First-principles data

Compound & Case & Theory & Remark & Ea,app (from the gas-phase reactant) [eV] \\
\hline
elementary step Ir(acac)3* → Ir(CH3C(O)CC(CH3)O)(acac)2* + H* on Ir(211) with 5.5 NH nm⁻² preadsorbed & 1.82 nm² cell, acac: acetylacetonate & rev-vdW-DF2 & this method missed its lab check on clean surfaces' barriers; the layer rearranges into a higher form than its reference, and a lower one may exist; the search may have missed a lower arrangement of the layer; any barrier to entering the layer is left out & -0.42 \\
the reaction Ru(cymene)(tmm)* → Ru(cyclo[C(CH(CH3)2)CHCHC(CH2)CHCH])(tmm)* + H* on Ru(0001) precovered with 1.9 tmm per nm² & 1.59 nm² cell, cymene: p-cymene, tmm: trimethylenemethane & r²SCAN+rVV10//rev-vdW-DF2 & the same calculation in rev-vdW-DF2 missed its lab check on clean surfaces' barriers; the barrier may be too high, as the path starts above the reactants' lowest state; any barrier to entering the layer is left out & -0.75 \\
dissociation of adsorbed HCOOH into adsorbed HCOO and H on F-precovered Rh(111) (9.9 F atoms per nm²) & 1.01 nm² of surface per periodic cell & r²SCAN+rVV10//rev-vdW-DF2 & the same calculation in rev-vdW-DF2 missed its lab check on clean surfaces' barriers; the barrier may be too high, as the path starts above the reactants' lowest state; any barrier to entering the layer is left out; the slab's lower magnetic state isn't used & -0.24 \\
elementary step SiH4* → SiH3* + H* on NiSi(111) (Ni/Si termination) precovered with 1.9 cyclopentadienyl (Cp) per nm² & 1.54 nm² of surface per periodic cell & r²SCAN+rVV10//rev-vdW-DF2 & the same calculation in rev-vdW-DF2 missed its lab check on clean surfaces' barriers; the surface itself rearranges; any barrier to entering the layer is left out; the top lies below the separated reactants or products & -0.48 \\
reaction MoCp2Cl2* → Mo(cyclo[CCHCHCHCH])CpCl2* + H* on Mo(110) precovered with 9.1 NH per nm² & 1.75 nm² of surface per periodic cell & optB88-vdW//rev-vdW-DF2 & the same calculation in rev-vdW-DF2 missed its lab check on clean surfaces' barriers; the layer has a lower arrangement that the search missed; the layer rearranges into a higher form than its reference, and a lower one may exist; the barrier may be too low, as DFT didn't follow the whole path; any barrier to entering the layer is left out & -0.99 \\